Calculated properties

r2SCAN meta-GGA predicts that Br2CEuN2Sr (#8) has a b-axis electron effective mass of 0.38 mₑ, an electron m* at 16° relative to [101] of 0.51 mₑ and an effective electron mass m*_e (∥ [10−1]) of 0.76 mₑ.

r2SCAN+rVV10 gives RbGeNbS5 (P-1) a splitting of the top two valence bands of 0.01 eV.

r2SCAN+U gives strontium magnesium manganese oxide (SrMg30MnO32) (#123) a ΔH_f of -2.97 eV/atom.

r2SCAN meta-GGA predicts that Ti6TaMo2 intermetallic (#12) has a Drude plasma frequency of 3.60 eV, an RMS Fermi velocity of 2.70 ×10⁵ m/s, a resistivity–mean free path product (ρλ) of 11.0 ×10⁻¹⁶ Ω m², a smallest intraband plasma frequency of 2.57 eV, a maximum plasma frequency of 4.70 eV and a ρ_0λ along the best axis of 6.57 ×10⁻¹⁶ Ω m².

r2SCAN meta-GGA predicts that TiMn5Al4 intermetallic (#123) has a Ti-site V_zz of 1.84 ×10²¹ V/m², an asymmetry parameter of the electric field gradient at Ti of 0.00, an absolute value of eQV_zz/h at the titanium nucleus of 11.0 MHz and a highest NQR transition frequency for Ti of 2.36 MHz.

r2SCAN meta-GGA gives LaMgZnIn (F-43m) a K_0 of 52 GPa.

In the lab, AgBiSe2 (P-3m1) shows a density of 7.95 g/cm³ (300 K, X-ray density). r2SCAN+rVV10 gives silver bismuth selenide (AgBiSe2) (#43) an elastic shear modulus of 17.7 GPa, a Young's modulus (Y) of 47.2 GPa, a Poisson coefficient of 0.33, a mass density of 7.93 g/cm^3, a bulk modulus B of 45.6 GPa and a Ranganathan–Ostoja-Starzewski anisotropy index of 0.40.

r2SCAN meta-GGA gives MgAu8Al2 (C2/m) a product of resistivity and electron mean free path along the least favourable axis of 17.8 ×10⁻¹⁶ Ω m².